Computed values

Formula & Space group & Theory & Lattice constant a [Å] & Unit cell dimension b [Å] & c [Å] \\
\hline
ordered Mo0.75W0.25S2 & Imm2, no. 44 & r²SCAN+D3(BJ) & 3.169 & 24.72 & 5.489 \\